When La₁₀In₃Sb₃ (lanthanum indium antimonide) (space group P6̄2m) is calculated with DFT-r2SCAN, the mean net atomic charge of La from Bader analysis is 1.10 e, the mean net atomic charge of In from Bader analysis is -1.85 e and the mean net atomic charge of Sb from Bader analysis is -1.82 e.
We ran DFT-r2SCAN on V₄InC₂P (space group P6̄m2) and found that its mean net atomic charge of V from Bader analysis is 1.29 e, its mean net atomic charge of In from Bader analysis is -0.50 e, its mean net atomic charge of C from Bader analysis is -1.78 e and its mean net atomic charge of P from Bader analysis is -1.08 e.
When Ag₂ZnInS₄ (silver zinc indium sulfide) (space group I4̄) is calculated with DFT-r2SCAN, the mean net atomic charge of Ag from Bader analysis is 0.48 e, the mean net atomic charge of Zn from Bader analysis is 0.96 e, the mean net atomic charge of In from Bader analysis is 1.34 e and the mean net atomic charge of S from Bader analysis is -0.81 e.
When Rb₂LiGeI₅ (space group Cmc2₁) is calculated with r²SCAN+rVV10, the mean net atomic charge of Rb from Bader analysis is 0.82 e, the mean net atomic charge of Li from Bader analysis is 0.89 e, the mean net atomic charge of Ge from Bader analysis is 0.78 e and the mean net atomic charge of I from Bader analysis is -0.66 e.
When TiCoNiPt intermetallic (space group Pmmm) is calculated with DFT-r2SCAN, the mean net atomic charge of Ti from Bader analysis is 1.53 e, the mean net atomic charge of Co from Bader analysis is -0.09 e, the mean net atomic charge of Ni from Bader analysis is -0.23 e and the mean net atomic charge of Pt from Bader analysis is -1.21 e.
We ran DFT-r2SCAN on FrAl₅S₈ (francium aluminum sulfide) (space group C2/m) and found that its mean net atomic charge of Fr from Bader analysis is 0.83 e, its mean net atomic charge of Al from Bader analysis is 2.36 e and its mean net atomic charge of S from Bader analysis is -1.58 e.
When NpAsTe (space group P2₁/m) is calculated with r²SCAN+rVV10, the mean net atomic charge of Np from Bader analysis is 1.58 e, the mean net atomic charge of As from Bader analysis is -0.61 e and the mean net atomic charge of Te from Bader analysis is -0.97 e.
When YbBi2 (space group Cmcm) is calculated with r²SCAN+rVV10, the mean net atomic charge of Yb from Bader analysis is 1.34 e and the mean net atomic charge of Bi from Bader analysis is -0.67 e.